NaTl3In2Cl6 (C2/m, No. 12) | r²SCAN+rVV10 | electron DOS effective mass: 0.61 m_e | N_C (300 K): 1.2e+19 cm⁻³ | energy offset of the second conduction band from the first: 0.66 eV | hole effective mass m_p*: 1.1 m_e | hole density-of-states effective mass: 2.7 m_e | VB effective density of states at 300 K: 1.1e+20 cm⁻³